Calculated properties

Within r2SCAN+rVV10, an inhibitor layer of tris(dimethylamino)(methyl)silane (bound by SiMe(NMe2)3 + H* → SiC5H15N2* + C2H7N) on a-SiO2 with a surface OH coverage of 4.1 per nm² (A = 1.45 nm², θ = 0.7 molecules nm⁻²) (remark: one patch of a glass that a learned potential made; the slab has a lower form) is found to have a highest occupied level of the slab relative to vacuum of -5.49 eV and a lowest unoccupied eigenvalue of the slab, aligned to the vacuum level of -1.46 eV.
Within r2SCAN+rVV10, the etch step (*Ge)(*GeH)2GeF + HF(g) → (*Ge)(*GeH)GeF2 + *GeH2 (HF breaking the Ge-Ge chain bond) on Ge(110) with a monolayer of H (one on each outermost Ge atom) (cell area 1.36 nm²) (remark: its k-points omit Γ, so the gap may be too wide) is found to have a slab HOMO energy vs. vacuum before the reaction step of -5.18 eV and an E_LUMO − E_vac of the slab before reaction of -3.05 eV.
The etch step (*Ge)(*GeH)(*Si)Si(OH) + HCl(g) → (*Ge)(*GeH)SiCl(OH) + *SiH (HCl breaking the Si-Si back bond) on OH/H-terminated Si0.5Ge0.5(100) (OH on Si and H on Ge in each dimer, alternating sides of the row) (reacting Si initially bonded to O (1.66 Å), Si (2.36 Å), Ge (2.40 Å) and Ge (2.47 Å), breaking the 2.36 Å bond, cell area 1.22 nm²) was studied in r2SCAN+rVV10 (remark: its k-points omit Γ, so the gap may be too wide; one random arrangement of the alloy), where its slab HOMO energy vs. vacuum before the reaction step equals -4.73 eV and its E_LUMO − E_vac of the slab before reaction equals -3.24 eV.
A neutral N atom on Si's site in hydrogen-terminated Si(001)-2×1 surface (cell area 2.36 nm²) was studied in r2SCAN+rVV10 (remark: its k-points omit Γ, so the gap may be too wide), where its highest occupied level of the slab (with N in the top atomic layer, without that site's H, relative to vacuum) equals -5.03 eV and its lowest unoccupied level of the slab (with N in the top atomic layer, without that site's H, relative to vacuum) equals -3.68 eV.
Within r2SCAN+rVV10, an inhibitor layer of butylphosphonic acid (bound by BuPO3H2 + OH* → PC4H10O3* + H2O) on amorphous Al2O3 with 7.2 OH per nm² (1.11 nm² cell, 0.9 molecules per nm²) (remark: one patch of a glass that a learned potential made; the slab has a lower form) is found to have a highest occupied level of the slab relative to vacuum of -6.17 eV and a lowest unoccupied eigenvalue of the slab, aligned to the vacuum level of -1.58 eV.
Within r2SCAN+rVV10, the etch step (*Si)(*SiF)2SiF + H2O(g) + H2O(g) → (*Si)(*SiF)2Si(OH) + HF(g) + H2O(g) (H2O replacing F, with a second H2O as the proton's relay) on Si(110) with a monolayer of F (one on each outermost Si atom) (cell area 1.25 nm²) (remark: its k-points omit Γ, so the gap may be too wide) is found to have a slab HOMO energy vs. vacuum before the reaction step of -7.02 eV, an E_LUMO − E_vac of the slab before reaction of -5.02 eV and a highest occupied energy level of the slab relative to vacuum after the reaction step and removal of any gaseous product of -6.89 eV.
Within r2SCAN+rVV10, the reaction GaCH3(g) → GaCH3* (adsorption of a growth species) on clean Si(001)-2×1, with its top layer of As (cell area 2.36 nm²) (remark: a bond of the slab itself opens; its k-points omit Γ, so the gap may be too wide) is found to have a highest occupied level of the slab (before adsorption, relative to vacuum) of -5.88 eV, a lowest unoccupied level of the slab (before adsorption, relative to vacuum) of -4.06 eV, a highest occupied level of the slab (with the molecule adsorbed, relative to vacuum) of -5.70 eV and a lowest unoccupied level of the slab (with the molecule adsorbed, relative to vacuum) of -3.91 eV.
The etch step (*N)2(*NH)Si(OCH3) + HF(g) + H2O(g) → (*N)2(*NH)SiF + CH3OH(g) + H2O(g) (HF replacing OCH3, with H2O as the proton's relay) on NH2/NH-terminated β-Si3N4(0001) (6.0 NH2/nm², 6.0 NH/nm²) (cell area 1.50 nm²) was studied in r2SCAN+rVV10, where its highest occupied energy level of the slab relative to vacuum after the reaction step and removal of any gaseous product equals -4.42 eV, its E_LUMO of the reacted slab (E_vac = 0, any gas product removed) equals -0.56 eV and its change in outward dipole moment per cell after the reaction step and removal of any gaseous product, relative to the surface before the step equals -0.10 e Å.
Within r2SCAN+rVV10, the reaction GaCH3(g) → GaCH3* (adsorption of a growth species) on H/GaP(001)-(2×2) (one H on each dimer, 1.18 nm² cell) (remark: its k-points omit Γ, so the gap may be too wide) is found to have a highest occupied level of the slab (before adsorption, relative to vacuum) of -5.05 eV, a lowest unoccupied level of the slab (before adsorption, relative to vacuum) of -3.16 eV, a highest occupied level of the slab (with the molecule adsorbed, relative to vacuum) of -4.85 eV and a lowest unoccupied level of the slab (with the molecule adsorbed, relative to vacuum) of -3.20 eV.
Within r2SCAN+rVV10, hydroxylated anatase TiO2(001) (4.7 terminal OH nm⁻²) after exchange of 1.6 OH nm⁻² for F (1.28 nm² supercell) (remark: a rebuilt layer, which a real surface needn't reach) is found to have a valence band maximum of the slab relative to vacuum of -8.34 eV and a slab E_C relative to the vacuum level of -5.52 eV.
Within r2SCAN+rVV10, the etch step Br2(g) → Br (held as an anion, near the surface but with no covalent bond to it) + Br (on 3 Mo) (Br2 breaking its Br-Br bond) on monolayer MoS2, with one top S in 16 missing (cell area 1.40 nm²) (remark: its k-points omit Γ, so the gap may be too wide) is found to have a slab HOMO energy vs. vacuum before the reaction step of -6.07 eV and an E_LUMO − E_vac of the slab before reaction of -4.85 eV.
The etch step (*C)3Si(OH) + H2O(g) → (*C)2Si(OH)2 + *CH (H2O breaking the Si-C back bond) on 4H-SiC(0001) surface with each topmost Si atom capped by one OH (cell area 0.98 nm²) was studied in r2SCAN+rVV10 (remark: on the hexagonally stacked one of this polytype's two terraces), where its slab HOMO energy vs. vacuum before the reaction step equals -5.79 eV, its E_LUMO − E_vac of the slab before reaction equals -3.01 eV and its change Δp in the outward component of the cell's electric dipole moment from the starting surface to the final state with products adsorbed equals -0.01 e Å.
Within r2SCAN+rVV10, the etch step *NH + HBr(g) → Br (on 1 Ga) + *NH-H (HBr splitting its H-Br bond) on GaN(10-10), with one F on each top Ga and one H on each top N (0.99 nm² cell) is found to have a slab HOMO energy vs. vacuum before the reaction step of -8.09 eV, an E_LUMO − E_vac of the slab before reaction of -5.20 eV and a change in outward dipole moment per cell from the initial surface to the transition state of -0.08 e Å.
The etch step HCl(g) → Cl (on 2 Zr) + H (on 1 O) (HCl splitting its H-Cl bond, starting over Zr and O) on bare monoclinic ZrO2(001) (1.07 nm² cell) was studied in r2SCAN+rVV10 (remark: the surface is metastable, as it has a lower form), where its slab HOMO energy vs. vacuum before the reaction step equals -7.34 eV, its E_LUMO − E_vac of the slab before reaction equals -3.37 eV and its change Δp in the outward component of the cell's electric dipole moment from the starting surface to the final state with products adsorbed equals -0.11 e Å.
Within r2SCAN+rVV10, O-adsorbed diamond(100) (θ = 15.8 O/nm², clean starting surface: 2×1, symmetric dimers) (1.01 nm² supercell) (remark: a rebuilt layer, which a real surface needn't reach; r2SCAN+rVV10's magnetism here may be an artefact; this method missed its lab check on level shifts) is found to have a valence band maximum of the slab relative to vacuum of -8.89 eV and a slab E_C relative to the vacuum level of -6.04 eV.
Within r2SCAN+rVV10, the reaction N-H* + BCl3 → N-BCl2* + HCl (first ligand exchange) on (NH2 + H)/AlN(10-10) at a coverage of one NH2 on each surface Al and one H on each surface N (cell area 0.93 nm²) is found to have a slab HOMO energy vs. vacuum before reaction of -5.28 eV, a vacuum-referenced LUMO level of the slab prior to the reaction of -1.14 eV, a highest occupied level of the slab relative to the vacuum level after the reaction and removal of any gaseous product of -5.98 eV and a post-reaction slab LUMO (vs. vacuum, any volatile product removed) of -1.88 eV.
The reaction SiH4(g) → SiH3* + H* (dissociative adsorption; SiH3 goes to the As atom and H to the Al atom) at two bonded surface atoms (bare Al and bare As) on clean AlAs(110) (1.36 nm² cell) was studied in r2SCAN+rVV10 (remark: its k-points omit Γ, so the gap may be too wide), where its slab HOMO energy vs. vacuum before reaction equals -5.81 eV and its vacuum-referenced LUMO level of the slab prior to the reaction equals -3.96 eV.
initially bare bixbyite In2O3(111), after replacing 1.7 O per nm² by 2 Cl each (1.78 nm² cell) was studied in r2SCAN+rVV10, where its valence band maximum of the slab relative to vacuum equals -7.11 eV and its slab E_C relative to the vacuum level equals -5.62 eV.
Within HSE06//r2SCAN+rVV10, initially bare m-HfO2(-111) after substitution of 5.3 O/nm² by 2 F per O removed (1.31 nm² supercell) is found to have a valence band maximum of the slab relative to vacuum of -9.24 eV and a slab E_C relative to the vacuum level of -3.66 eV.
The etch step HCl(g) → Cl (on 1 Ga) + H (on 1 As) (HCl splitting its H-Cl bond, starting over Ga and As) on (110) face of In0.5Ga0.5As with no preadsorbed species (cell area 1.46 nm²) was studied in r2SCAN+rVV10 (remark: its k-points omit Γ, so the gap may be too wide; the alloy is an ordered stand-in), where its slab HOMO energy vs. vacuum before the reaction step equals -5.39 eV and its E_LUMO − E_vac of the slab before reaction equals -3.75 eV.
The etch step (*NH)2(*O)SiF + HF(g) → (*NH)(*O)SiF2 + *NH2 (HF breaking the Si-N back bond) on amorphous Si2N2O surface bearing 1.7 NH2 groups, 3.4 OH groups and 3.4 NH groups per square nanometer (cleaving the 1.71 Å bond of the Si initially bound to F, O, N and N at 1.59, 1.64, 1.69 and 1.71 Å, respectively, 1.18 nm² slab cell) was studied in r2SCAN+rVV10 (remark: one patch of a glass that a learned potential made; one site of one small amorphous model; the surface is metastable, as it has a lower form), where its slab HOMO energy vs. vacuum before the reaction step equals -5.53 eV, its E_LUMO − E_vac of the slab before reaction equals -1.09 eV, its change in outward dipole moment per cell from the initial surface to the transition state equals -0.43 e Å and its transition-state Hirshfeld charge of the reacting nitrogen atom equals -0.23 e.